First-principles data

Calculations on a regular Hf–O bond near the a-HfO2/a-SiO2 interface (model 2) (0.9 Å into the amorphous HfO2 from interface 1, total charge 0, reaction: among the atoms of Hf-O + H2, a step that breaks Hf-O and H-H and forms Hf-O, Hf-H, Hf-O and O-H) with HSE06 (remark: one path at one site in one model; a more direct path may be much lower; may include a change elsewhere in the stack; the end differs between HSE06 and r2SCAN; not checked against measurements) yield a reverse barrier of 0.52 eV.
With TASK, we obtain for N_O near the a-HfO2/a-InGaZn4O7 interface (distance from interface 1 into the amorphous InGaZn4O7: 0.5 Å) (remark: one site in one model; the glass itself may hold the carrier; the defect moves or rebonds away from this site; the same calculation in HSE06 missed its lab check) a (+3/-1) charge transition level above the VBM of amorphous InGaZn4O7 of 0.90 eV.
With r2SCAN+rVV10, we obtain for a 5-atom Ni cluster on bare wurtzite ZnO(10-10) (lowest flat-lying form) a shortest Ni-Ni internuclear distance in the cluster of 2.25 Å, a shortest adsorbate–O(surface) distance of 1.87 Å, a qB(cluster) of 0.81 e, a sum of the Hirshfeld spin moments of the cluster atoms of 0.3 Bohr magnetons and a cluster–substrate binding energy excluding the relaxation of the detached cluster (positive = bound) of 7.93 eV.
With HSE06 on r2SCAN geometries, we obtain for an O atom (bonded to 3 In; 3.53 Å from the defect) at an O vacancy holding one H (charge -1; as H on metal; the missing O was bonded to 2 In, 1 Ga and 1 Zn; nearest metals In at 1.7 Å, Ga at 1.8 Å, Zn at 2.3 Å, In at 2.5 Å and Zn at 3.8 Å) in amorphous In-Ga-Zn oxide (In:Ga:Zn = 4:1:1) (remark: such values missed their lab check; a learned potential made the glass; metals trap two of the electrons, and in HSE06 such forms are almost never as stable as charge +1) a ¹⁷O quadrupolar coupling constant C_Q of 4.32 MHz.
Calculations on a vacancy of Te next to a vacancy of Te in zinc-blende CdTe (F-43m) (in its lowest form at each charge) with DD-r2SCAN (remark: not checked against measurements) yield a minimum principal component of the elastic dipole tensor, charge state +2, Fermi level at the valence band maximum (positive for expansion) of 4.4 eV, a middle of the three eigenvalues of the elastic dipole P, charge state q = +2, Fermi level pinned at the VBM, P > 0 for expansion of 6.4 eV and a maximum principal elastic dipole, charge +2, EF − E_VBM = 0 (positive for expansion) of 7.2 eV.
With HSE06 ΔSCF on r2SCAN geometries, we obtain for a Ga atom (with a share of the trapped electrons; neighbours O at 1.87, 1.95 and 1.96 Å; nearest metal In at 3.06 Å; 1.57 Å from the defect) at an O vacancy (charge 0; the missing O was bonded to 3 In and 1 Ga; nearest metals Ga at 1.6 Å, In at 2.1 Å, In at 2.3 Å, In at 2.6 Å and In at 3.2 Å) in non-crystalline In-Ga oxide of metal composition In:Ga = 1:1 (remark: not checked against measurements; a learned potential made the glass) a Ga 2p XPS binding energy shift vs. the mean over Ga atoms in the defect-free film of -0.85 eV.
Calculations on vanadium (V, which isn't a vacancy) on La's site in hexagonal La2O3 (P-3m1) (charge +1, spin 1/2, about Cs symmetry, nucleus: V with 4 O at 1.77 to 1.86 Å, part of the defect and with the most spin) with PBEsol on HSE06 geometries (remark: not checked against measurements) yield a CQ(⁵¹V) of 6.72 MHz.
With r2SCAN+rVV10, we obtain for a single Au adatom on Ag(111) under 1.5% of biaxial tension a nearest-neighbor Ag distance at the saddle point of the minimum-barrier hop of 2.63 Å, a saddle-point height over the outermost atom of the clean surface, lowest-energy hopping path of 2.00 Å, a Bader partial charge at the lowest-barrier hop's transition state of -0.33 e and an absolute value of the Hirshfeld-projected spin moment on the adatom, easiest-hop TS of 0.00 Bohr magnetons.